CH4 adsorbed on bare Ni(111), coverage 1.20 per nm², intact | r²SCAN+rVV10 (remark: this method missed its lab check) | energy of adsorption, negative when adsorption is favorable -0.17 eV
h-BN, point defect Cl_N | HSE06 (remark: a charge may not be stable) | zero-phonon line (ZPL) for electron capture at q = +1 3.32 eV | reorganization energy for electron capture by the q = +1 defect 1.57 eV | mean phonon energy of the q → q − 1 electron-capture transition with q = +1 60 meV | lower bound on the electron–phonon coupling strength (Huang–Rhys S) for electron capture at defect charge +1 26.1 | classical activation energy for non-radiative electron capture by a centre of charge +1 0.49 eV | emission maximum assuming radiative electron capture by a center of charge +1 1.75 eV
zinc-blende Ge0.5Si0.5 in F-43m, #216, point defect Se_Ge, ordered model, q = +2, n_def = 1×10²⁰ cm⁻³, without phonon-carrier scattering | HSE06 (partly with r²SCAN force constants) + T-matrix and Boltzmann transport (remark: the same calculation in r2SCAN missed its lab check on dopants that give free carriers; from a small supercell, whose images affect the defect strongly; the real, disordered material conducts heat much less well) | lattice thermal conductivity at 300 K with defect scattering from the mass difference only 131 W m⁻¹ K⁻¹ | lattice thermal conductivity at 300 K with defect scattering from force-constant changes only 100 W m⁻¹ K⁻¹
clean AlN(10-10), gain peak (mostly the N-H stretch of weakly hydrogen-bonded NH2 bonded to Al and N) in the infrared difference spectrum (after less before, reacting groups only, field normal to the surface, 20 cm-1 line width) of the step N2H4(g) → N2H3* + H* (at two bonded surface atoms (bare Al and bare N)), 1.2 nm² cell | r²SCAN+rVV10 (remark: not checked against measurements; the product may have lower forms) | IR intensity gained per cell (single-line equivalent at equal height) 11 km/mol
reaction MoO2(acac)2* → MoO(acac)2* + O* on Mo(110) precovered with 9.1 H per nm², 1.75 nm² cell, acac: acetylacetonate | harmonic transition-state theory on RPBE//rev-vdW-DF2 (remark: the barrier may be too high, as the path starts above the reactants' lowest state; only an estimate, as no saddle converged; may be too fast, as any rise to the separated fragments isn't counted) | log10(kf/s⁻¹) at 200 °C 4.5 | log10(kf/s⁻¹) at 300 °C 5.9 | log10(kf/s⁻¹) at 400 °C 6.9 | common logarithm of the reaction probability per surface collision from the gas phase at 300 °C, layer blocking not included 0.0
Al3Zr in Pm-3m, #221, Zr-rich by 0.2 at.% | r²SCAN + transition-state theory with r²SCAN vibrations (remark: this method missed its lab check on diffusion in compounds; a lower path may exist) | activation energy for net-transport (not tracer) diffusion of Zr at 300 °C 1.44 eV | lg D of Zr at 100 °C, mass-transport diffusivity rather than tracer diffusivity, D in cm² s⁻¹ -25.0 | lg D of Zr at 300 °C, mass-transport diffusivity rather than tracer diffusivity, D in cm² s⁻¹ -18.2 | lg D of Zr at 400 °C, mass-transport diffusivity rather than tracer diffusivity, D in cm² s⁻¹ -16.3 | pre-exponential term D0 of Zr diffusion (net transport, not tracer) 3e-06 cm²/s | ΔV* for Zr diffusion (net transport, not tracer) 0.74 atomic volumes
Ge, point defect Y_Ge | DD-RSH-CAM | d_min(Y–Ge), q = 0 2.75 Å | Y displacement from the ideal lattice site, charge state 0 1.14 Å | d_min(Y–Ge), q = -1 2.78 Å | Y displacement from the ideal lattice site, charge state -1 1.18 Å
the reaction CoH(PF3)4* → Co(PF3)4* + H* on Al/Co-terminated CoAl(110) | harmonic transition-state theory on rev-vdW-DF2 (remark: this method missed its lab check on barriers) | log10(kf/s⁻¹) at 200 °C 11.1 | log10(kf/s⁻¹) at 300 °C 11.5 | log10(kf/s⁻¹) at 400 °C 11.8 | log10 kb (s⁻¹ per site, unit coverages) at 300 °C -2.6 | log10 of the probability of reaction per surface impingement from the gas at 300 °C -1.9
fluorinated α-Al2O3(0001), with 5.1 terminal F and 5.1 bridging F per nm², etch step *AlF2 + HF(g) → *AlF2-F + H (on 1 O) (HF splitting its H-F bond), 1.37 nm² surface cell | r²SCAN+rVV10 (remark: not checked against measurements; other bonds change too; the product isn't quite the equation's) | ΔE (separated reactants → product) -0.51 eV
wurtzite GaN with Gd on 8.33% of the cation sites, (0001) film at 0% biaxial strain, one quasi-random Ga44Gd4N48 cell, single domain | PBEsol (remark: the same calculation in r2SCAN+rVV10 missed its lab check) | d33,f along the film normal 3.24 pm/V
HBr on clean RuAl(110), undissociated, 1.00 molecules/nm² | vdW-DF2 (remark: at best metastable, as a reacted form is lower in r2SCAN+rVV10) | shortest interfacial Br-Ru bond, adsorbate Br to substrate Ru 2.95 Å
an isolated pair of neutral Be and Au atoms, lowest electronic state found, relative to the separate atoms | scalar-relativistic LDA (remark: not checked against measurements) | pair interaction energy at an interatomic distance of 0.15 Å 9141.9 eV | pair interaction energy at an interatomic distance of 0.2 Å 5055.1 eV | pair interaction energy at an interatomic distance of 0.25 Å 3106.2 eV | pair interaction energy at an interatomic distance of 0.3 Å 2044.3 eV | pair interaction energy at an interatomic distance of 0.35 Å 1395.1 eV | pair interaction energy at an interatomic distance of 0.4 Å 975.6 eV
Cu | LAK (remark: not checked against measurements) | ρ₀λ product (constant mean free path approximation) 6.59 ×10⁻¹⁶ Ω m²
oxygen vacancy complexed with 2 H in the vicinity of the interface of amorphous Al2O3 with bixbyite-type In2O3(001), 1.9 Å from interface 1 on the amorphous Al2O3 side | HISS (remark: one site in one model; includes a wider rearrangement of the stack; a lower structure may be missing; not checked against measurements) | Eb relative to 2 free H atoms (positive if bound), at fixed charge q = +2 4.12 eV | binding energy (positive if bound) relative to 2 free H atoms (Fermi level at the CBM of bixbyite In2O3) 4.12 eV
a-In–Ga–Zn–O with cation ratio In:Ga:Zn = 5:1:6, O atom (bonded to 4 Zn; 3.09 Å from the defect) at an O vacancy holding one H (charge +1; as H on metal; the missing O was bonded to 2 In and 2 Zn; nearest metals Zn at 2.2 Å, In at 2.2 Å, Zn at 2.6 Å, Zn at 2.6 Å and In at 2.7 Å) | r2SCAN (remark: not checked against measurements; a learned potential made the glass; without the cell's charged background, about 0.2 eV higher per unit of positive charge; with the core hole its sign may differ) | initial-state O 1s binding energy relative to the average for oxygen in the defect-free film 0.17 eV | defect-induced initial-state shift in the O 1s binding energy of the same atom 0.08 eV
the reaction RuOF4* + SiH3* → RuOF3* + SiH3F* on Ru(0001) | harmonic transition-state theory on rev-vdW-DF2 (remark: this method missed its lab check on barriers; only an estimate, as no saddle converged; a reactant or product has no intact minimum) | lg(kf/s⁻¹) at 200 °C, site-normalised, unit coverages 7.1 | lg(kf/s⁻¹) at 300 °C, site-normalised, unit coverages 8.2 | lg(kf/s⁻¹) at 400 °C, site-normalised, unit coverages 8.9
O2 adsorbed on W(110), with half a layer of O in threefold hollows (2×1), coverage 0.88 per nm², intact | r²SCAN+rVV10 (remark: not checked against measurements; a lower site may have been missed; at best metastable, as a reacted form is lower in r2SCAN+rVV10) | energy of adsorption, negative when adsorption is favorable -3.16 eV
the aqueous cleavage of the Ge-H bond of GeH(GeH3)2-H (a cluster model of germanium) by water (helped by ethylenediamine), 3 further explicit waters, etchant at 1 mol/L, associative path | ωB97M-V/C-PCM//B3LYP-D4 (remark: this method missed its lab check; rough, as its top isn't a saddle; ωB97M-V's barriers for Ge and SiGe are far above those from measured etch rates) | activation free energy at 25 °C (largest rise from the reactants or any earlier minimum) 162.7 kJ/mol | log₁₀(k_TST/s⁻¹) per bond (25 °C, [etchant] = 1 M) -15.7
initially clean Rh(100) after adsorption of 20.9 O atoms per nm², 1.15 nm² surface cell | rev-vdW-DF2//r²SCAN+rVV10 (remark: a rebuilt layer, which a real surface needn't reach; its electronic state is in doubt; r2SCAN+rVV10 missed its lab check on level shifts; r2SCAN+rVV10's magnetism here may be an artefact; this coverage is unstable against its neighbours, or a lower structure was missed) | vacuum level relative to the Fermi level 6.76 eV | Δφ vs. the unmodified surface 1.38 eV
rock-salt MgO, (001) film clamped to the lattice of VN, space group I4/mmm, pseudocubic axes a ≤ b | PBEsol (remark: the same calculation in r2SCAN+rVV10 missed its lab check; r2SCAN+rVV10 missed a lab check of how strain shifts anatase's soft mode) | soft-mode frequency (E ∥ a) 497 cm-1 | b-axis soft-mode frequency 497 cm-1 | wavenumber of the soft transverse optical phonon polarised along c 303 cm-1 | soft-mode fraction of the ionic dielectric constant along a 1 | fraction of the b-axis ionic permittivity due to the soft mode 1 | ratio of the soft-mode dielectric strength to the ionic permittivity along c 1
gaseous GaMe(GeH3), name: (germyl)(methyl)gallium | ωB97M-V//ωB97X-D3(BJ) (remark: not checked against measurements) | adiabatic electron affinity (EA_a) 1.61 eV
one added water molecule (whole or as two hydroxyls) in amorphous InGaZnO4 (cooled at 3 K/ps), at a site beside a void where it rests at charge 0 as two hydroxyls, with O bonded to Ga at 1.92 Å, Zn at 1.96 Å, and O bonded to Ga at 1.92 Å, Zn at 2.06 Å, In at 2.28 Å, Fermi level at the conduction band minimum, against water vapour | r2SCAN (remark: a learned potential made the glass; not checked against measurements, and a related check on crystals missed; without dispersion; one site in one model) | E_form, charge state 0 -1.42 eV
an isolated pair of neutral Tc and Pd atoms, lowest electronic state found, classical scattering by the repulsive part of the potential, Pd striking Tc at rest, by laboratory energy | scalar-relativistic r²SCAN (remark: not checked against measurements) | elastic stopping cross section at 209 eV 479 eV Å² | elastic stopping cross section at 626 eV 953 eV Å² | elastic stopping cross section at 2087 eV 1870 eV Å² | elastic stopping cross section at 6261 eV 3070 eV Å²
α-cristobalite SiO2(101) with 4.9 Q³ silanols/nm², surface O atom (bonded to H and Si, and to Mg of the adsorbate; level with the adsorbate-free surface's top heavy atom) beside the adsorbed product of the step O-Mg(C5H5)* + NH3 → O-Mg(NH2)* + CpH (earlier: MgCp2 binds at O-H and loses Cp as CpH), coverage = 0.61/nm2 | r²SCAN on r²SCAN+rVV10 geometries (remark: the product may have lower forms) | ground-state q_Bader(O) -1.46 e | Q_Bader of O (final state, incl. core-hole charge) -0.91 e